{"compound": "Si2C3", "space_group": "Imma, no. 74", "system": "external pressure of 6 GPa", "method": "rev-vdW-DF2", "remark": "doubtful: the k-mesh, or the interpolation on it, may be too coarse", "density of electronic states g(E) within roughly 0.2 eV on either side of the Fermi level [states/eV per atom]": 0.230}
{"compound": "Pd2IrTiSi4", "space_group": "Pm, no. 6", "system": "(001)-plane biaxial strain: -1%", "method": "LDA", "density of electronic states g(E) within roughly 0.2 eV on either side of the Fermi level [states/eV per atom]": 0.289}
{"compound": "Nb2Ta3TiC3", "space_group": "Cm, no. 8", "method": "SCAN", "density of electronic states g(E) within roughly 0.2 eV on either side of the Fermi level [states/eV per atom]": 0.374}
{"compound": "TiS2", "space_group": "Fm-3m", "method": "PBE", "remark": "doubtful", "density of electronic states g(E) within roughly 0.2 eV on either side of the Fermi level [states/eV per atom]": 0.927}
{"compound": "hcp Cu", "space_group": "P63/mmc", "system": "+1.6% biaxial strain in the (0001) plane, other dimensions held", "method": "r2SCAN+rVV10", "density of electronic states g(E) within roughly 0.2 eV on either side of the Fermi level [states/eV per atom]": 0.308, "Fermi-surface average of vF [10⁵ m/s]": 10.43, "strain energy [meV per atom]": 6.048, "average in-plane normal stress (+ tensile, − compressive) [GPa]": 5.797}
{"compound": "TiZrHfN3", "space_group": "P3m1, no. 156", "system": "(0001)-plane biaxial strain: +1.5%", "method": "PBE", "density of electronic states g(E) within roughly 0.2 eV on either side of the Fermi level [states/eV per atom]": 0.367, "strain energy [meV per atom]": 6.736, "average in-plane normal stress (+ tensile, − compressive) [GPa]": 6.468}
{"compound": "Sc2AlP3", "space_group": "P-6m2", "system": "at 10 GPa", "method": "LDA", "density of electronic states g(E) within roughly 0.2 eV on either side of the Fermi level [states/eV per atom]": 0.200}
{"compound": "NiCoSi4", "space_group": "P4/mmm, no. 123", "system": "(001) plane strained biaxially by +1.5%, remaining dimensions unchanged", "method": "LDA", "density of electronic states g(E) within roughly 0.2 eV on either side of the Fermi level [states/eV per atom]": 0.208, "strain energy [meV per atom]": 6.587, "average in-plane normal stress (+ tensile, − compressive) [GPa]": 5.537}
{"compound": "PdRuSi4", "space_group": "R-3m, no. 166", "method": "WC", "density of electronic states g(E) within roughly 0.2 eV on either side of the Fermi level [states/eV per atom]": 0.348}
{"compound": "PdPtSe4", "space_group": "P2/m, no. 10", "system": "at the lattice parameters of PtPdTe4", "method": "LDA", "density of electronic states g(E) within roughly 0.2 eV on either side of the Fermi level [states/eV per atom]": 0.366}
{"compound": "MoHfN2", "space_group": "P-6m2, no. 187", "method": "optB88-vdW", "density of electronic states g(E) within roughly 0.2 eV on either side of the Fermi level [states/eV per atom]": 0.462, "Fermi-surface average of vF [10⁵ m/s]": 4.388}
{"compound": "AlRu2Nb", "space_group": "P4/mmm, no. 123", "method": "LDA (VWN)", "density of electronic states g(E) within roughly 0.2 eV on either side of the Fermi level [states/eV per atom]": 0.307, "Fermi-surface average of vF [10⁵ m/s]": 4.516}